According to r²SCAN, Sc$_{2}$HfIr$_{3}$Ge$_{3}$ (Amm2) (remark: metallic, and in good metals electrons carry most of the heat) has a K/μ of 1.95, a speed of sound (longitudinal) of 5.14 km/s, a transverse acoustic velocity of 2.84 km/s, an average speed of sound of 3.16 km/s, a Debye temp. of 371 K and a minimum phonon thermal conductivity of 0.93 W/(m K).
According to r2SCAN+rVV10, Ba$_{2}$LaInTe$_{5}$ (Cmc2$_{1}$) has a K/μ of 1.86, a speed of sound (longitudinal) of 3.07 km/s, a transverse acoustic velocity of 1.72 km/s, an average speed of sound of 1.91 km/s, a Debye temp. of 170 K and a minimum phonon thermal conductivity of 0.32 W/(m K).
At the r²SCAN level, SrPdGa$_{2}$ (Cmcm) (remark: metallic, and in good metals electrons carry most of the heat) shows a K/μ of 2.35, a speed of sound (longitudinal) of 3.76 km/s, a transverse acoustic velocity of 1.96 km/s, an average speed of sound of 2.19 km/s, a Debye temp. of 234 K and a minimum phonon thermal conductivity of 0.55 W/(m K).
At the r2SCAN+U level, Ca$_{4}$Zn$_{3}$FeSi$_{8}$O$_{24}$ (P1) shows a K/μ of 2.10, a speed of sound (longitudinal) of 7.11 km/s, a transverse acoustic velocity of 3.84 km/s, an average speed of sound of 4.28 km/s, a Debye temp. of 571 K and a minimum phonon thermal conductivity of 1.6 W/(m K).
At the r²SCAN level, Tm$_{2}$CdS$_{4}$ thiospinel shows a K/μ of 2.79, a speed of sound (longitudinal) of 4.35 km/s, a transverse acoustic velocity of 2.14 km/s, an average speed of sound of 2.40 km/s, a Debye temp. of 246 K and a minimum phonon thermal conductivity of 0.57 W/(m K).
At the r²SCAN level, Co$_{7}$Sn$_{8}$ (P2/m) (remark: metallic, and in good metals electrons carry most of the heat) shows a K/μ of 1.80, a speed of sound (longitudinal) of 4.75 km/s, a transverse acoustic velocity of 2.68 km/s, an average speed of sound of 2.99 km/s, a Debye temp. of 345 K and a minimum phonon thermal conductivity of 0.85 W/(m K).
According to r2SCAN+rVV10, BiAlSeCl$_{4}$ (I-4) has a K/μ of 2.29, a speed of sound (longitudinal) of 2.75 km/s, a transverse acoustic velocity of 1.44 km/s, an average speed of sound of 1.61 km/s, a Debye temp. of 158 K and a minimum phonon thermal conductivity of 0.34 W/(m K).
According to r²SCAN, Sc$_{4}$SbSe$_{2}$ (Cmcm) (remark: metallic, and in good metals electrons carry most of the heat) has a K/μ of 2.32, a speed of sound (longitudinal) of 5.11 km/s, a transverse acoustic velocity of 2.67 km/s, an average speed of sound of 2.99 km/s, a Debye temp. of 317 K and a minimum phonon thermal conductivity of 0.74 W/(m K).
At the r²SCAN level, AgN₃O₄ (No. 61) shows a K/μ of 3.17, a speed of sound (longitudinal) of 2.96 km/s, a transverse acoustic velocity of 1.39 km/s, an average speed of sound of 1.57 km/s, a Debye temp. of 202 K and a minimum phonon thermal conductivity of 0.60 W/(m K).
According to r²SCAN, Zr4Ni (P-1) (remark: metallic, and in good metals electrons carry most of the heat) has a K/μ of 3.70, a speed of sound (longitudinal) of 4.50 km/s, a transverse acoustic velocity of 2.01 km/s, an average speed of sound of 2.26 km/s, a Debye temp. of 246 K and a minimum phonon thermal conductivity of 0.63 W/(m K).
According to r²SCAN, Sr$_{2}$CuCrO$_{3}$S (P4/nmm) has a K/μ of 1.67, a speed of sound (longitudinal) of 5.96 km/s, a transverse acoustic velocity of 3.44 km/s, an average speed of sound of 3.82 km/s, a Debye temp. of 465 K and a minimum phonon thermal conductivity of 1.2 W/(m K).
According to r²SCAN, La$_{2}$Pt$_{6}$Zn (P-3m1) (remark: metallic, and in good metals electrons carry most of the heat) has a K/μ of 3.71, a speed of sound (longitudinal) of 3.73 km/s, a transverse acoustic velocity of 1.66 km/s, an average speed of sound of 1.87 km/s, a Debye temp. of 209 K and a minimum phonon thermal conductivity of 0.55 W/(m K).
According to r²SCAN, Hf$_{2}$TiPd$_{4}$Sb$_{4}$ (I-42m) has a K/μ of 2.57, a speed of sound (longitudinal) of 4.42 km/s, a transverse acoustic velocity of 2.24 km/s, an average speed of sound of 2.51 km/s, a Debye temp. of 266 K and a minimum phonon thermal conductivity of 0.63 W/(m K).
According to r²SCAN, Cu6TiVSe8 (P-4m2) (remark: metallic, and in good metals electrons carry most of the heat) has a K/μ of 1.75, a speed of sound (longitudinal) of 3.48 km/s, a transverse acoustic velocity of 1.98 km/s, an average speed of sound of 2.20 km/s, a Debye temp. of 233 K and a minimum phonon thermal conductivity of 0.52 W/(m K).
At the r²SCAN level, Gd2IrO6 (P212121) shows a K/μ of 2.37, a speed of sound (longitudinal) of 5.12 km/s, a transverse acoustic velocity of 2.66 km/s, an average speed of sound of 2.98 km/s, a Debye temp. of 373 K and a minimum phonon thermal conductivity of 1.0 W/(m K).
At the r2SCAN+U level, Mn$_{2}$FeGaO$_{6}$ (P1) shows a K/μ of 2.63, a speed of sound (longitudinal) of 7.28 km/s, a transverse acoustic velocity of 3.66 km/s, an average speed of sound of 4.10 km/s, a Debye temp. of 564 K and a minimum phonon thermal conductivity of 1.7 W/(m K).
According to r²SCAN, Ni12AlSi3 (P4/mmm) (remark: metallic, and in good metals electrons carry most of the heat) has a K/μ of 1.96, a speed of sound (longitudinal) of 6.94 km/s, a transverse acoustic velocity of 3.82 km/s, an average speed of sound of 4.26 km/s, a Debye temp. of 578 K and a minimum phonon thermal conductivity of 1.7 W/(m K).
At the r²SCAN level, Y2Rh2Ag (P4/mbm) (remark: metallic, and in good metals electrons carry most of the heat) shows a K/μ of 3.44, a speed of sound (longitudinal) of 4.28 km/s, a transverse acoustic velocity of 1.96 km/s, an average speed of sound of 2.21 km/s, a Debye temp. of 241 K and a minimum phonon thermal conductivity of 0.61 W/(m K).
At the r²SCAN level, MgZrS3 (P21/m) shows a K/μ of 1.86, a speed of sound (longitudinal) of 5.24 km/s, a transverse acoustic velocity of 2.93 km/s, an average speed of sound of 3.26 km/s, a Debye temp. of 349 K and a minimum phonon thermal conductivity of 0.80 W/(m K).
At the r2SCAN+U level, Co1 O6 Pb2 W1 (C2/m) shows a K/μ of 3.38, a speed of sound (longitudinal) of 4.61 km/s, a transverse acoustic velocity of 2.13 km/s, an average speed of sound of 2.40 km/s, a Debye temp. of 305 K and a minimum phonon thermal conductivity of 0.90 W/(m K).
At the r²SCAN level, AuSnSe$_{2}$ (R-3m) (remark: metallic, and in good metals electrons carry most of the heat) shows a K/μ of 3.24, a speed of sound (longitudinal) of 3.55 km/s, a transverse acoustic velocity of 1.66 km/s, an average speed of sound of 1.87 km/s, a Debye temp. of 196 K and a minimum phonon thermal conductivity of 0.48 W/(m K).
According to r²SCAN, YRh$_{3}$Ge$_{2}$ (Imma) (remark: metallic, and in good metals electrons carry most of the heat) has a K/μ of 1.97, a speed of sound (longitudinal) of 5.60 km/s, a transverse acoustic velocity of 3.08 km/s, an average speed of sound of 3.44 km/s, a Debye temp. of 400 K and a minimum phonon thermal conductivity of 1.0 W/(m K).
At the r²SCAN level, Sc$_{3}$RhO (Cmcm) (remark: metallic, and in good metals electrons carry most of the heat) shows a K/μ of 2.82, a speed of sound (longitudinal) of 5.93 km/s, a transverse acoustic velocity of 2.91 km/s, an average speed of sound of 3.27 km/s, a Debye temp. of 385 K and a minimum phonon thermal conductivity of 1.0 W/(m K).
At the r²SCAN level, Nb$_{3}$SiN (Cmcm) (remark: metallic, and in good metals electrons carry most of the heat) shows a K/μ of 1.93, a speed of sound (longitudinal) of 7.32 km/s, a transverse acoustic velocity of 4.05 km/s, an average speed of sound of 4.51 km/s, a Debye temp. of 556 K and a minimum phonon thermal conductivity of 1.5 W/(m K).